Compound; Space group; Case; Functional; Remark; Result
ordered ZrPdAgIn0.5Al0.5; No. 115; V_Ag⁰, 32-atom cell; PBEsol; -; density of states within about 0.4 eV of the Fermi level 0.474 states/eV per atom
PtTa2Se6; -; V_Ta⁰ in a sheet, 27-atom cell; r2SCAN+D3(BJ)-ATM; -; density of states within about 0.4 eV of the Fermi level 0.197 states/eV per atom
ZrCu4Zn; No. 216; V_Zr⁰, 24-atom cell; WC; -; density of states within about 0.4 eV of the Fermi level 0.491 states/eV per atom
CrMnSe4; -; V_Mn⁰ in a sheet, 36-atom cell; PBEsol; -; "density of states within about 0.4 eV of the Fermi level 0.513 states/eV per atom; spin polarisation near the Fermi level 47.86 %; net spin moment of the cell 24.74 μB; largest spin moment on one atom 2.858 μB"
TiAl2; I41/amd; Sb substituting for Al (next to 8 Al and 4 Ti), 1 in 16; HSE06; -; density of states within about 0.4 eV of the Fermi level 0.387 states/eV per atom
Sc2AsSe; No. 123; As_Sc⁰ (next to 4 As and 2 Se), 32-atom cell; LDA; -; density of states within about 0.4 eV of the Fermi level 0.435 states/eV per atom
Hf7NbRh2Zn2; I4/mmm; far pair; HSE06; -; density of states within about 0.4 eV of the Fermi level 0.488 states/eV per atom
PuBr3; No. 63; -; LDA+U; doubtful; density of states within about 0.4 eV of the Fermi level 0.004 states/eV per atom
Hf5Ru6Sn; Immm; -; WC; -; density of states within about 0.4 eV of the Fermi level 0.228 states/eV per atom
T′-phase La2CuO4; -; Sc_La, 1 in 10; r²SCAN; -; density of states within about 0.4 eV of the Fermi level 0.127 states/eV per atom
Sr4Zn2AlSi5; P-6m2; neutral Si vacancy (site 2 of 4), 36-atom cell; TASK; -; density of states within about 0.4 eV of the Fermi level 0.222 states/eV per atom
Ti3TaMo8; No. 71; Fe_Mo (next to 4 Mo, 1 Ta and 3 Ti), 1 in 24; vdW-DF2; -; density of states within about 0.4 eV of the Fermi level 0.820 states/eV per atom